DD-RSH-CAM gives the Ar(i) defect in cubic BN a distance from the Ar atom to its nearest neighbour, N (charge +2) of 1.68 Å, a distance from the Ar atom to its nearest neighbour, B (charge +1) of 1.58 Å, a distance from the Ar atom to its nearest neighbour, B (charge 0) of 1.48 Å and a distance from the Ar atom to its nearest neighbour, B (charge -2) of 1.58 Å.